Formula, Space group, System, Method, Remark, Result
Co, Fm-3m, "Br at a vacancy trap site, ferromagnetic, equilibrium vacancy concentration, HBr and H2 at 1 bar each, assuming no compound formation", r2SCAN on rescaled RPBE geometries, not checked against measurements; this functional tends to overestimate metals' moments, log₁₀ solubility of Br (Br/host atomic ratio) at 100 °C -59.8; log₁₀ solubility of Br (Br/host atomic ratio) at 400 °C -35.1; log₁₀ solubility of Br (Br/host atomic ratio) at 800 °C -23.5
pristine iridium (111) substrate, -, "C atom (bonded to 3 H and C) of intact adsorbed (1,5-cyclooctadiene)(ethylcyclopentadienyl)iridium, adsorption density 0.63 nm⁻²", PBEsol ΔSCF on r2SCAN+rVV10 geometries, "its lab check passed, but had no case like this; partly dissociated, with a bond stretched by over 18%; a charge-transfer final state, so the main line may lie higher", "C 1s BE (vs. EF, one-point calibration to experiment) 284.62 eV"
theta-Al2O3, -, "complex formed by a Hf-for-Al substitution and a H interstitial (Hf_Al–H_i), charge +1, spin 1/2, on the Al site with 6 O at a mean 1.93 Å, about Cs symmetry, nucleus: O with 4 Al at 1.79 to 2.00 Å, 2.48 Å from the atom with the most spin, mean of 2 alike", HSE06, this charge is never the stable one, smallest-magnitude principal value of the ¹⁷O hyperfine tensor -9.47 MHz; principal component of A(¹⁷O) with the second-largest magnitude -9.53 MHz; principal component of A(¹⁷O) with the largest absolute value -13.8 MHz; core-polarization contribution to the ¹⁷O isotropic hyperfine coupling constant 0.73 MHz
gas-phase oxidative addition Rh(EtCp) + CH3OH → RhH(CH3O)(EtCp), -, -, PW6B95-D3(BJ)//ωB97X-D3(BJ), the same calculation in ωB97M-V missed its lab check on activation energies, "TS enthalpy relative to isolated reactants (triplet surface, T = 298 K) 38.5 kJ mol⁻¹"
amorphous In-Zn oxide (In:Zn = 1:3), -, "O atom (bonded to 2 In and 1 Zn; to 2 In and 2 Zn without the defect; 2.89 Å from the defect) at an O vacancy holding one H (charge -1; as H on metal; the missing O was bonded to 3 In and 1 Zn; nearest metals Zn at 1.8 Å, In at 1.9 Å, Zn at 2.0 Å, In at 2.8 Å and In at 3.7 Å)", r²SCAN, "such values missed their lab check; a learned potential made the glass; it may ionize in a larger cell; metals trap two of the electrons, and in HSE06 such forms are almost never as stable as charge +1; includes a lasting rearrangement of the glass", ¹⁷O NMR quadrupolar coupling parameter C_Q 4.34 MHz; quadrupolar asymmetry parameter ηQ 0.57
polar orthorhombic (Pca21) Hf0.5Zr0.5O2 with Sc on 12.5% of the cation sites and compensating vacancies on 3.12% of the O sites, -, "biaxially strained (0%) (001) film, single Hf14Zr14Sc4O62 SQS, coherent polarization reversal, O-crossing path through Pbcm (cation planes traversed)", PBEsol, not checked against measurements, "polarization switching barrier 178.4 meV per formula unit; relative energy of the reversed state (initial state = 0, dopants not redistributed) 13.9 meV per formula unit; c-axis spontaneous polarization, half the polarization change on switching 72.5 μC cm⁻²"
bare anatase TiO2(101), -, "reaction Ti* + WCl6(g) → [1 W in Ti's place, with 2 Cl adsorbed]* + TiCl4(g) at a top Ti atom (originally bonded to 5 O), 1.55 nm² cell", r2SCAN+rVV10, not checked against measurements, energy change of the conversion reaction -1.53 eV
bare hexagonal La2O3(0001), -, "Hf atom (bonded to 4 N, and to O of the surface) of intact adsorbed Hf(NMe2)4, coverage 0.83 per nm²", PBEsol ΔSCF on r2SCAN+rVV10 geometries, "its lab check passed, but had no case like this; its calibration, in a metal, may not carry over; a little less sure, as it converged slowly; less sure for a transition metal in a compound", binding energy Eb of the hafnium 4f7/2 level with respect to the vacuum level of the surface without adsorbates (calibrated to one measured line) 19.60 eV
argutite (GeO2), -, "Sc-for-Ge substitution (Sc_Ge), lowest-energy structure taken separately for each charge", HSEsol, the supercell may bias an open shell's anisotropy; not checked against measurements, "dE_f/dε for biaxial strain in the (001) plane, tension positive, q = 0 -166 meV/%; formation energy change per unit tensile strain under [100] uniaxial stress, defect charge 0 -43 meV/%"
a-InGaZnO (In:Ga:Zn = 3:2:1), -, "O atom (neighbours Ga at 1.89 Å (which has 3 O), Zn at 1.93 Å (4 O), In at 2.11 Å (5 O); 3.18 Å from the defect) at an O vacancy (charge 0; the missing O was bonded to 2 In, 1 Ga and 1 Zn; nearest metals Zn at 1.7 Å, Ga at 1.7 Å, In at 2.6 Å, In at 3.0 Å and In at 3.7 Å)", LAK with a full core hole on r2SCAN geometries, such values missed their lab check; a learned potential made the glass, "change in oxygen K-edge X-ray absorption onset energy from that of the same atom without the defect -0.47 eV; O K-edge XANES centroid shift (same atom, with defect minus without) 0.09 eV"
polar orthorhombic (Pca21) Hf0.5Zr0.5O2 with Zn on 3.12% of the cation sites and compensating vacancies on 1.56% of the O sites, -, "biaxially strained (+2%) (111) film, single Zr16Hf15ZnO63 SQS, coherent polarization reversal, O-crossing path through Pbcm (cation planes traversed)", PBEsol, the same calculation in r2SCAN+rVV10 missed its lab check; real films switch at far lower fields, "ideal coercive field from the steepest point of the switching energy profile, forward 17.2 MV/cm; intrinsic Ec from the steepest slope of the path (backward) 16.4 MV/cm"
Si-CH3-capped amorphous SiO2 with 4.1 groups per nm², -, "one impact of a neutral 35 eV Ar atom, normally incident, straight-line path 0.98 Å from one H at a height of 1.2 Å above the top and 1.54 Å from a second H at a height of 1.4 Å above the top, Ts = 0 K, depth positive into the host from its highest atom, negative above", r2SCAN molecular dynamics, "one trajectory, not a mean; a learned potential made the glass", instantaneous separation r between the projectile and its nearest neighbour at 36.3 fs 1.91 Å; instantaneous separation r between the projectile and its nearest neighbour at 40.5 fs 1.83 Å; instantaneous separation r between the projectile and its nearest neighbour at 91.6 fs 2.66 Å; instantaneous separation r between the projectile and its nearest neighbour at 221.8 fs 2.54 Å; instantaneous separation r between the projectile and its nearest neighbour at 327.3 fs 2.40 Å; instantaneous separation r between the projectile and its nearest neighbour at 485.2 fs 3.42 Å
fluorine incorporated in place of oxygen in an amorphous Ga-Zn-O network (Ga-to-Zn ratio of 1 to 5), -, "site: O, original bonds: O–Ga 1.80 Å, O–Ga 1.82 Å, O–Zn 1.96 Å", DD-PBE0, "a learned potential made the glass; not checked against measurements; one site in one model; one of its charges may have a lower form; the ion has left its site, so it's more like an interstitial near a neutral vacancy; includes a lasting rearrangement of the glass", trap depth Ec − Et (+/−) -0.18 eV
"Sn-doped GaAs (F-43m, 6.25% of As sites substituted, 1.4×10²¹ cm⁻³)", -, "periodically repeated neutral dopants, lattice constants fixed at the undoped r2SCAN values, no SOC", TASK on r2SCAN geometries, the same calculation in HSE06 missed its lab check, theoretical ΔEg on doping (host-like band edges) -0.219 eV
dissociation of adsorbed CH3C(O)2CHC(O)O into adsorbed CH3C(O)2CHCO and O on Rh(100), -, -, harmonic transition-state theory on RPBE//rev-vdW-DF2, -, lg(k_fwd/s⁻¹) at 200 °C 3.1; lg(k_fwd/s⁻¹) at 300 °C 4.9; lg(k_fwd/s⁻¹) at 400 °C 6.2; log10 of the reverse reaction rate per site in s⁻¹ at unit coverages and 300 °C 3.5
gaseous AlCl2(OMe), -, name: dichloro(methoxo)aluminium, binary-encounter-Bethe (BEB) theory on G0W0 levels//ωB97X-D3(BJ), not checked against measurements, position of the maximum in the electron ionisation cross-section 72 eV